Calculated properties

ordered MgS0.5Te0.5 (space group R3m), neutral missing Mg atom (next to 3 S and 1 Te), 64-atom cell, from the pure elements by r2SCAN → formation enthalpy 4.64 eV